We ran HSE06 hybrid DFT on a (001)-oriented surface of Y4CoPd intermetallic (C2/c, No. 15) (film 5.1 angstroms in thickness) (remark: doubtful: it includes the strain energy of another functional's geometry) and found that its γ_surf is 0.9 J/m^2.

When a (110)-oriented surface of ScAuAg intermetallic (I4mm, No. 107) (film 5.0 angstroms in thickness) is calculated with TM (remark: doubtful: it includes the strain energy of another functional's geometry), the γ_surf is 1.4 J/m^2.

We ran HSE06 hybrid DFT on a (010)-oriented surface of yttrium iridium germanide YIrGe (Pnma, No. 62) (film 8.5 angstroms in thickness) (remark: doubtful: it includes the strain energy of another functional's geometry) and found that its γ_surf is 1.7 J/m^2.

We ran r2SCAN meta-GGA on a (010)-oriented surface of potassium gold cadmium sulfide KAuCdS2 (P2/c, No. 13) (film 16.0 angstroms in thickness) and found that its γ_surf is 0.5 J/m^2.

We ran HSEsol on a (0001)-oriented surface of Mg4PdAu2 intermetallic (R-3m, No. 166) (film 14.6 angstroms in thickness) (remark: doubtful: it includes the strain energy of another functional's geometry) and found that its γ_surf is 0.9 J/m^2.

When a (110)-oriented surface of AgBSe2 (I-42d, No. 122) (film 10.0 angstroms in thickness) is calculated with DFT (PBEsol), the γ_surf is 0.2 J/m^2.

We ran DFT-LDA on a (100)-oriented surface of zinc metagermanate (ZnGeO3) (Pnma, No. 62) (film 10.1 angstroms in thickness) (remark: doubtful: it includes the strain energy of another functional's geometry) and found that its γ_surf is 1.4 J/m^2.

We ran PET-OMAD-S (machine-learned potential) on a (100)-oriented surface of titanium tantalum germanide Ti2TaGe2 (P4/mbm, No. 127) (film 10.2 angstroms in thickness) and found that its γ_surf is 2.4 J/m^2.

We ran r2SCAN+SOC on a (101)-oriented surface of lanthanum copper phosphide LaCu2P2 (I4/mmm, No. 139) (film 11.0 angstroms in thickness) and found that its γ_surf is 1.0 J/m^2.

We ran BEEF-vdW on the (10-10) surface of Hf2RuAl3 (P63/mmc) (13.6 Å film) (remark: doubtful: it includes the strain energy of another functional's geometry) and found that its γ_surf is 1.8 J/m^2.

When a (101)-oriented surface of Zr5Al3 intermetallic (I4/mcm, No. 140) (film 9.6 angstroms in thickness) is calculated with MACE-MPA-0 (machine-learned potential), the γ_surf is 1.6 J/m^2.

When a (001)-oriented surface of NaCl-type indium monoselenide (film 11.6 angstroms in thickness) is calculated with HSE06 hybrid DFT (remark: doubtful: it includes the strain energy of another functional's geometry), the γ_surf is 0.2 J/m^2.

When a (110)-oriented surface of titanium ruthenium silicide TiRu5Si4 (P4/mmm, No. 123) (film 4.2 angstroms in thickness) is calculated with MACE-MPA-0 (machine-learned potential), the γ_surf is 1.9 J/m^2.

When a (110)-oriented surface of Ga2GeTe (I-42d, No. 122) (film 16.8 angstroms in thickness) is calculated with r2SCAN meta-GGA, the γ_surf is 0.6 J/m^2.

When a (001)-oriented surface of HfNbAg intermetallic (P4/nmm, No. 129) (film 9.6 angstroms in thickness) is calculated with r2SCAN meta-GGA, the γ_surf is 3.2 J/m^2.

When a (101)-oriented surface of Cu4Al intermetallic (I4/m, No. 87) (film 9.2 angstroms in thickness) is calculated with HSE06 hybrid DFT (remark: doubtful: it includes the strain energy of another functional's geometry), the γ_surf is 1.6 J/m^2.

We ran r2SCAN meta-GGA on the (010) surface of RuCo4Ni (Amm2) (6.3 Å film) (remark: doubtful) and found that its γ_surf is 2.4 J/m^2.

When a (001)-oriented surface of MoPt2 intermetallic (Immm, No. 71) (film 4.1 angstroms in thickness) is calculated with EAM (force field), the γ_surf is 2.4 J/m^2.

We ran PET-OMat-S (machine-learned potential) on a (11-20)-oriented surface of yttrium nitride Y3N2 (R-3m, No. 166) (film 3.5 angstroms in thickness) and found that its γ_surf is 0.6 J/m^2.

When the (100) surface of CrAs2 (Cmc21) (9.1 Å film) is calculated with r2SCAN meta-GGA, the γ_surf is 0.6 J/m^2.

When a (100)-oriented surface of Ir4Ni intermetallic (I4/m, No. 87) (film 11.9 angstroms in thickness) is calculated with r2SCAN meta-GGA, the γ_surf is 3.4 J/m^2.

We ran DFT (PBEsol) on the (010) surface of Ag2Te3S (Cc) (18.1 Å film) and found that its γ_surf is 0.4 J/m^2.

We ran r2SCAN+SOC on a (100)-oriented surface of ScGeTe (P4/nmm, No. 129) (film 13.4 angstroms in thickness) (remark: doubtful: it includes the strain energy of another functional's geometry) and found that its γ_surf is 1.0 J/m^2.

We ran DFT (PBEsol) on a (100)-oriented surface of chromium nitride (CrN) (I4/m, No. 87) (film 11.2 angstroms in thickness) and found that its γ_surf is 1.5 J/m^2.

We ran r2SCAN+rVV10 on a (11-20)-oriented surface of Ru4RhNi intermetallic (P3m1, No. 156) (film 4.0 angstroms in thickness) (remark: doubtful: it includes the strain energy of another functional's geometry) and found that its γ_surf is 3.4 J/m^2.

We ran r2SCAN+D3(BJ)-ATM+SOC on the (110) surface of TiV2Ir (F-43m) (4.3 Å film) (remark: doubtful: it includes the strain energy of another functional's geometry) and found that its γ_surf is 2.9 J/m^2.

When a (11-20)-oriented surface of lithium copper chloride Li3CuCl4 (R3m, No. 160) (film 7.6 angstroms in thickness) is calculated with MACE-MPA-0 (machine-learned potential), the γ_surf is 0.2 J/m^2.

We ran r2SCAN meta-GGA on a (110)-oriented surface of LaYAg2 intermetallic (Fm-3m, No. 225) (film 10.4 angstroms in thickness) and found that its γ_surf is 0.9 J/m^2.

When the (110) surface of ScHfCuGa (F-43m) (9.2 Å film) is calculated with DFT (PBEsol), the γ_surf is 1.6 J/m^2.

When a (11-20)-oriented surface of In4N3As (P3m1, No. 156) (film 5.5 angstroms in thickness) is calculated with PET-OMat-S (machine-learned potential), the γ_surf is 0.7 J/m^2.

We ran HSE06 hybrid DFT on the (100) surface of UMoC2 (Pnma) (11.2 Å film) (remark: doubtful: it includes the strain energy of another functional's geometry) and found that its γ_surf is 3.6 J/m^2.

We ran PET-OMAD-S (machine-learned potential) on a (001)-oriented surface of CdTl2GeSe4 (I-42m, No. 121) (film 16.7 angstroms in thickness) and found that its γ_surf is 0.7 J/m^2.